adsorbed SiCl3I on Si–Ti-terminated C54-TiSi2(131) (lattice constants ordered a < b < c) was studied in rev-vdW-DF2 (remark: an adsorbate has partly split; some starts fell apart, so it may be short-lived), where its ΔZPE of adsorption equals -0.02 eV, its Bader net charge Q_ads equals -1.09 e, its work function shift on adsorption at 1 adsorbate per 1.11 nm² equals 0.79 eV and its top harmonic vibrational frequency of the adsorbed species equals 499 cm^-1.
Rh self-diffusion in bulk fcc Rh was studied in r²SCAN (remark: this method missed its lab check), where its migration barrier of the Rh vacancy equals 1.89 eV and its migration barrier of the Rh self-interstitial equals 0.26 eV.
The reaction NH2* + MeSO3H → O3SMe* + NH3 (MeSO3H = methanesulfonic acid) on amorphous Si3N4, surface groups: 4.3 NH2/nm² + 4.3 NH/nm² (1.16 nm² supercell) was studied in rev-vdW-DF2//r2SCAN+rVV10 (remark: r2SCAN+rVV10 missed its lab check on barriers; its edge-sharing tetrahedra may be unusually reactive; one patch of a glass that a learned potential made; the slab has a lower form), where its activation energy Ea referenced to the adsorbed state equals 0.47 eV, its transition-state energy referenced to the reactants at infinite separation equals -0.52 eV and its greatest barrier out of a local minimum on the reaction path equals 0.63 eV.
Within r²SCAN, an aluminum–oxygen divacancy (Vac_Al–Vac_O) in rhombohedral perovskite LaAlO3 (q = -1) (remark: such values missed their lab check) is found to have an initial-state O 1s core-level binding energy shift relative to the pristine crystal, averaged over 3 atoms at 2.2 Å from the defect center (lower value of 2 inequivalent site types at that distance) of -0.76 eV, an initial-state chemical shift of the oxygen 1s binding energy, referenced to the perfect lattice, for the atom with the higher value of 2 distinct kinds lying 2.2 Å from the centre of the defect of -0.70 eV, an initial-state O 1s core-level shift ΔEB with respect to the perfect crystal for the atom at 3.0 Å from the defect centre of -0.71 eV, an initial-state O 1s core-level binding energy shift relative to the pristine crystal, averaged over 2 atoms at 3.2 Å from the defect center (lower value of 2 inequivalent site types at that distance) of 0.23 eV, an initial-state chemical shift of the oxygen 1s binding energy, referenced to the perfect lattice, for the atom with the higher value of 2 distinct kinds lying 3.2 Å from the centre of the defect of 0.31 eV and an initial-state O 1s core-level shift ΔEB with respect to the perfect crystal for the atom at 3.3 Å from the defect centre of 0.29 eV.
Within r²SCAN, lanthanum-doped wurtzite Al0.75Sc0.25N (16.7% of cation sites) (film orientation (0001), -3% biaxial strain, Al28Sc12La8N48 simulation cell, one quasi-random structure) (remark: the same calculation in r2SCAN+rVV10 missed its lab check) is found to have a k_t² of 3.5 %.
Within DD-PBE0 on HSE06 geometries, the tin–oxygen complex (Sn_Si–O_i) in α-quartz SiO2 (charge +2, spin 1, about C1 symmetry, nucleus: O with 1 O at 1.22 Å, part of the defect and with the most spin) is found to have a ¹⁷O isotropic hyperfine coupling constant of -57.0 MHz, an electron–nuclear dipolar coupling constant T for ¹⁷O (A∥ = A_iso + 2T) of 58.9 MHz, a ¹⁷O quadrupole coupling constant of -7.52 MHz and a N↑ − N↓ in the atom's Voronoi cell of 1.221 electrons.
Within r2SCAN+rVV10, WSe2 [P63/mmc] (2H polytype, in tension along [0001], other stresses relaxed) is found to have a frequency of the softest non-translational phonon mode in a small supercell under 8.8% tensile strain (negative values denote imaginary modes) of 0.26 THz.
Within RPBE ΔSCF on r2SCAN+rVV10 geometries, a surface Ru atom (bonded to 9 Ru, and to Cl of the adsorbate; level with the adsorbate-free surface's top heavy atom; one of 6 alike) beside the adsorbed product of the step TiCl3* → TiCl2* + Cl* (earlier: TiCl4 dissociates at its bond to Cl) on adsorbate-free Ru(0001) (coverage = 0.99/nm2) (remark: its lab check passed, but had no case like this; the product may have lower forms) is found to have a Ru 3d5/2 binding energy (referenced to the Fermi level, calibrated to one measured line) of 279.74 eV and a Ru 3d5/2 binding energy shift relative to the substrate peak of -0.25 eV.